Computed values

formula  space group  functional  result
AgAlBr₃Cl  P1  r²SCAN + spin-orbit coupling  valence-band spin splitting 8 meV; α (VB spin splitting) 0.10 eV Å; CB spin splitting 0.00 meV
Na₄CaP₂  R-3m  r²SCAN + spin-orbit coupling  valence-band spin splitting 0.00 meV; α (VB spin splitting) 0.00 eV Å; CB spin splitting 0.00 meV; k-linear conduction-band spin-splitting coefficient 0.00 eV Å
thorium(IV) sulfide  Fm-3m  r²SCAN + spin-orbit coupling  valence-band spin splitting 0.00 meV; α (VB spin splitting) 0.00 eV Å; CB spin splitting 0.00 meV; k-linear conduction-band spin-splitting coefficient 0.00 eV Å
CdAsBr  P21/m  r²SCAN + spin-orbit coupling  valence-band spin splitting 0.00 meV; α (VB spin splitting) 0.00 eV Å; CB spin splitting 0.00 meV; k-linear conduction-band spin-splitting coefficient 0.00 eV Å
NaAgCdF₄  Imma  r²SCAN + spin-orbit coupling  valence-band spin splitting 0.00 meV; α (VB spin splitting) 0.00 eV Å; CB spin splitting 0.00 meV; k-linear conduction-band spin-splitting coefficient 0.00 eV Å
Tl₂TeO₂F₄  C2/m  r²SCAN + spin-orbit coupling  valence-band spin splitting 0.00 meV; α (VB spin splitting) 0.00 eV Å; CB spin splitting 0.00 meV; k-linear conduction-band spin-splitting coefficient 0.00 eV Å
C12H13BF2O4  P-1  r²SCAN + spin-orbit coupling  valence-band spin splitting 0.00 meV; α (VB spin splitting) 0.00 eV Å; CB spin splitting 0.00 meV; k-linear conduction-band spin-splitting coefficient 0.00 eV Å
Sr₃O(CO₄)  I4/mcm  r²SCAN + spin-orbit coupling  valence-band spin splitting 0.00 meV; α (VB spin splitting) 0.00 eV Å; CB spin splitting 0.00 meV; k-linear conduction-band spin-splitting coefficient 0.00 eV Å
ZnGaF5  Immm  r²SCAN + spin-orbit coupling  valence-band spin splitting 0.00 meV; α (VB spin splitting) 0.00 eV Å; CB spin splitting 0.00 meV; k-linear conduction-band spin-splitting coefficient 0.00 eV Å
C16H15N5O  P-1  r²SCAN + spin-orbit coupling  valence-band spin splitting 0.00 meV; α (VB spin splitting) 0.00 eV Å; CB spin splitting 0.00 meV; k-linear conduction-band spin-splitting coefficient 0.00 eV Å
C₂₈H₃₄N₈O₈S₂  P-1  r²SCAN + spin-orbit coupling  valence-band spin splitting 0.00 meV; α (VB spin splitting) 0.00 eV Å; CB spin splitting 0.00 meV; k-linear conduction-band spin-splitting coefficient 0.00 eV Å
Na2AsBr5  C2  r²SCAN + spin-orbit coupling  valence-band spin splitting 26 meV; CB spin splitting 2 meV
calcium zirconium selenide  Pnma  r²SCAN + spin-orbit coupling  valence-band spin splitting 0.00 meV; α (VB spin splitting) 0.00 eV Å; CB spin splitting 0.00 meV; k-linear conduction-band spin-splitting coefficient 0.00 eV Å
Rb4Au2O  I4/mmm  r²SCAN + spin-orbit coupling  valence-band spin splitting 0.00 meV; α (VB spin splitting) 0.00 eV Å; CB spin splitting 0.00 meV; k-linear conduction-band spin-splitting coefficient 0.00 eV Å
Au₂TlP  I-42d  r²SCAN + spin-orbit coupling  valence-band spin splitting 190 meV; CB spin splitting 210 meV
Sc₁₁Nb₃O₂₄  P1  r²SCAN + spin-orbit coupling  valence-band spin splitting 2 meV; CB spin splitting 0.00 meV
ordered Sn₀.₂₅Ge₀.₇₅Te  Pmn2₁  r²SCAN + spin-orbit coupling  valence-band spin splitting 15 meV; CB spin splitting 8 meV
CsK₂BAs₂  C2/c  r²SCAN + spin-orbit coupling  valence-band spin splitting 0.00 meV; α (VB spin splitting) 0.00 eV Å; CB spin splitting 0.00 meV; k-linear conduction-band spin-splitting coefficient 0.00 eV Å
RbSn₂Br₅  I4/mcm  r²SCAN + spin-orbit coupling  valence-band spin splitting 0.00 meV; α (VB spin splitting) 0.00 eV Å; CB spin splitting 0.00 meV; k-linear conduction-band spin-splitting coefficient 0.00 eV Å
Y₃Si₂O₈Cl  Pnma  r²SCAN + spin-orbit coupling  valence-band spin splitting 0.00 meV; α (VB spin splitting) 0.00 eV Å; CB spin splitting 0.00 meV; k-linear conduction-band spin-splitting coefficient 0.00 eV Å
PbCd2ZnF8  P2/m  r²SCAN + spin-orbit coupling  valence-band spin splitting 0.00 meV; α (VB spin splitting) 0.00 eV Å; CB spin splitting 0.00 meV; k-linear conduction-band spin-splitting coefficient 0.00 eV Å
ScNb₃S₆  P6₃22  r²SCAN + spin-orbit coupling  valence-band spin splitting 0.00 meV; CB spin splitting 0.00 meV; k-linear conduction-band spin-splitting coefficient 0.07 eV Å
Cs₂RbAlSb₂  Ibam  r²SCAN + spin-orbit coupling  valence-band spin splitting 0.00 meV; α (VB spin splitting) 0.00 eV Å; CB spin splitting 0.00 meV; k-linear conduction-band spin-splitting coefficient 0.00 eV Å
C₁₃H₁₃ClN₂O₃  P2₁  r²SCAN + spin-orbit coupling  valence-band spin splitting 0.00 meV; CB spin splitting 0.00 meV
Cs₂BaThSe₄  P2/m  r²SCAN + spin-orbit coupling  valence-band spin splitting 0.00 meV; α (VB spin splitting) 0.00 eV Å; CB spin splitting 0.00 meV; k-linear conduction-band spin-splitting coefficient 0.00 eV Å
CsNa₂SbS₄  I-42m  r²SCAN + spin-orbit coupling  valence-band spin splitting 10 meV; α (VB spin splitting) 0.12 eV Å; CB spin splitting 0.00 meV
KH4F5  I41/a  r²SCAN + spin-orbit coupling  valence-band spin splitting 0.00 meV; α (VB spin splitting) 0.00 eV Å; CB spin splitting 0.00 meV; k-linear conduction-band spin-splitting coefficient 0.00 eV Å
ScAlF₆  R-3  r²SCAN + spin-orbit coupling  valence-band spin splitting 0.00 meV; α (VB spin splitting) 0.00 eV Å; CB spin splitting 0.00 meV; k-linear conduction-band spin-splitting coefficient 0.00 eV Å
potassium trithioantimonate(III)  P2₁3  r²SCAN + spin-orbit coupling  valence-band spin splitting 20 meV; α (VB spin splitting) 0.19 eV Å; CB spin splitting 20 meV
C10H21ClCuN3Si  P-1  r²SCAN + spin-orbit coupling  valence-band spin splitting 0.00 meV; α (VB spin splitting) 0.00 eV Å; CB spin splitting 0.00 meV; k-linear conduction-band spin-splitting coefficient 0.00 eV Å
CaSnF₆  R-3  r²SCAN + spin-orbit coupling  valence-band spin splitting 0.00 meV; α (VB spin splitting) 0.00 eV Å; CB spin splitting 0.00 meV; k-linear conduction-band spin-splitting coefficient 0.00 eV Å
BaAu2S2  I41/amd  r²SCAN + spin-orbit coupling  valence-band spin splitting 0.00 meV; α (VB spin splitting) 0.00 eV Å; CB spin splitting 0.00 meV; k-linear conduction-band spin-splitting coefficient 0.00 eV Å